Q: What does PBEsol give for neutral Va_S (site 2 of 8) in Zn5HgMg2S8 in P3m1, no. 156 (64-atom supercell, elemental reference states)?
A: The formation energy is 2.28 eV.

Task: estimate the r2SCAN-L result for a neutral C vacancy (next to 6 Zr) in HfZrC2 in P-3m1 (36-atom cell, from the pure elements) (remark: doubtful: it includes the strain energy of another functional's geometry).
Answer: formation energy 1.18 eV